Calculated properties

r2SCAN meta-GGA predicts that K dissolved in cubic purple gold (Fm-3m, no. 225) (rich limits set by the pure elements or spontaneous vacancies, ignoring other compounds) (remark: this method missed its lab check; may not be converged with the cell's size; this route is in doubt) has an equilibrium activation energy of diffusion by Al vacancies, from its most stable site (Au-rich) of 1.01 eV and an equilibrium activation energy of diffusion by Al vacancies, from its most stable site (Al-rich) of 1.74 eV.

RPBE on r²SCAN geometries gives K dissolved in cubic rhodium aluminide (Pm-3m, no. 221) (rich limits set by the pure elements or spontaneous vacancies, ignoring other compounds) (remark: the same calculation in r2SCAN missed its lab check; this route is in doubt) an equilibrium activation energy of diffusion by Al vacancies, from its most stable site (Rh-rich) of 1.79 eV and an equilibrium activation energy of diffusion by Al vacancies, from its most stable site (Al-rich) of 3.46 eV.

PBEsol on r²SCAN geometries predicts that dissolved Ta in NbAl3 (I4/mmm) (rich limits set by the pure elements or spontaneous vacancies, ignoring other compounds) (remark: the same calculation in r2SCAN missed its lab check; this route is in doubt) has an equilibrium activation energy of diffusion by Al vacancies, from its most stable site (Nb-rich) of 2.97 eV and an equilibrium activation energy of diffusion by Al vacancies, from its most stable site (Al-rich) of 5.80 eV.

RPBE on r²SCAN geometries gives dissolved Sb in TiAl3 (I4/mmm) (rich limits set by the pure elements or spontaneous vacancies, ignoring other compounds) (remark: the same calculation in r2SCAN missed its lab check; this route is in doubt) an equilibrium activation energy of diffusion by Al vacancies, from its most stable site (Ti-rich) of 2.32 eV and an equilibrium activation energy of diffusion by Al vacancies, from its most stable site (Al-rich) of 2.83 eV.